W$_3$ZrS$_4$Se$_4$ in P$\bar{6}$m2, #187 | rSCAN | density of states within about 0.4 eV of the Fermi level: 0.194 states/eV per atom